Calculated properties

| crystal | space group | system | functional | remark | top zone-centre optical mode [cm-1] |
|---|---|---|---|---|---|
| MgPbSSe | P-6m2 | +0.8% biaxial strain in the (0001) plane | PBEsol | without LO-TO splitting | 344 |
| cubic Cl1 F1 H8 P2 | F-43m, #216 | - | WC | without LO-TO splitting | 2244 |
| tetragonal O8 Si1 Zr3 | P-4m2, #115 | - | PBEsol | without LO-TO splitting | 713 |
| CuAgPtNiAl4 | Pmmm | - | PBEsol | without LO-TO splitting | 354 |
| trigonal Au2 F6 Ti1 | P-31m, #162 | - | PET-MAD-S 1.6+D3(BJ) (machine-learned potential) | without LO-TO splitting | 619 |
| tetragonal ordered Hf0.5Ti0.5O2 | P-421m, #113 | (001) in-plane biaxial strain of -0.8% | PBEsol | without LO-TO splitting | 816 |
| cubic Bi1 Hf1 | P213, #198 | - | r2SCAN | without LO-TO splitting | 155 |
| cubic Co1 Ga1 Os1 Zr1 | F-43m, #216 | - | PET-OMat-S (machine-learned potential) | without LO-TO splitting | 215 |
| tetragonal Cl5 Na2 Ni1 | I4mm, #107 | - | HISS | doubtful: it relaxed to a cell whose proportions differ from the given one's by over 8%; without LO-TO splitting | 387 |
| monoclinic C5H7N3O3 | P21/c, #14 | at 6 GPa | SevenNet-0+D3(BJ) (machine-learned potential) | without LO-TO splitting | 3124 |
| monoclinic O6 Pt2 Sn1 | C2/m, #12 | - | rev-vdW-DF2 | without LO-TO splitting | 575 |
| trigonal Cd2 S1 Sn1 Te2 | P-3m1, #164 | - | PET-OMat-S (machine-learned potential) | without LO-TO splitting | 167 |